Simulation summary

Rb<sub>2</sub>Li<sub>2</sub>RhO<sub>4</sub> (C2/m, #12) / r²SCAN / electron occupation of the 4p subshell per rubidium atom: 5.9 / centre of gravity of the occupied Rb 4p states with respect to the top of the valence band: -11.23 eV / electron occupation of the 4d subshell per rhodium atom: 7.1 / centre of gravity of the occupied Rh 4d states with respect to the top of the valence band: -3.21 eV / electron occupation of the 2p subshell per oxygen atom: 5.1 / centre of gravity of the occupied O 2p states with respect to the top of the valence band: -2.82 eV
RbKMg<sub>2</sub>P<sub>2</sub> (P4mm, #99) / r2SCAN+rVV10 / electron occupation of the 4p subshell per rubidium atom: 6.0 / centre of gravity of the occupied Rb 4p states with respect to the top of the valence band: -11.59 eV / electron occupation of the 3p subshell per potassium atom: 6.0 / centre of gravity of the occupied K 3p states with respect to the top of the valence band: -14.51 eV / electron occupation of the 3p subshell per phosphorus atom: 5.0 / centre of gravity of the occupied P 3p states with respect to the top of the valence band: -1.32 eV
Na<sub>3</sub>AcSc<sub>2</sub>Te<sub>6</sub> (C2/m, #12) / r2SCAN+rVV10 / electron occupation of the 3d subshell per scandium atom: 1.6 / centre of gravity of the occupied Sc 3d states with respect to the top of the valence band: -1.86 eV / electron occupation of the 6d subshell per actinium atom: 2.0 / electron occupation of the 5f subshell per actinium atom: 0.5 / centre of gravity of the occupied Ac 5f states with respect to the top of the valence band: -2.60 eV / electron occupation of the 5s subshell per tellurium atom: 1.7
AgInBi (Immm) / r2SCAN+rVV10 / electron occupation of the 4d subshell per silver atom: 9.8 / silver 4d band centre (filled states only, Fermi level at zero): -5.30 eV / electron occupation of the 5s subshell per indium atom: 1.3 / indium 5s band centre (filled states only, Fermi level at zero): -5.23 eV / electron occupation of the 5p subshell per indium atom: 2.0 / electron occupation of the 6s subshell per bismuth atom: 1.9
Ba<sub>3</sub>Cu<sub>2</sub>Zn<sub>2</sub>P<sub>4</sub> (P-3m1, #164) / r²SCAN / electron occupation of the 3p subshell per phosphorus atom: 4.7 / phosphorus 3p band centre (filled states only, Fermi level at zero): -2.93 eV
SrPt3Ga4 (P4/mmm) / r²SCAN / electron occupation of the 5d subshell per platinum atom: 9.1 / platinum 5d band centre (filled states only, Fermi level at zero): -3.65 eV / electron occupation of the 4s subshell per gallium atom: 1.2 / gallium 4s band centre (filled states only, Fermi level at zero): -6.73 eV / electron occupation of the 4p subshell per gallium atom: 2.1 / gallium 4p band centre (filled states only, Fermi level at zero): -3.83 eV
Hf4MnGa3 (Pmm2) / r²SCAN / electron occupation of the 4p subshell per gallium atom: 2.5 / gallium 4p band centre (filled states only, Fermi level at zero): -2.72 eV
kalsilite (KAlSiO4) (P63) / r²SCAN / electron occupation of the 2p subshell per oxygen atom: 5.2 / centre of gravity of the occupied O 2p states with respect to the top of the valence band: -2.36 eV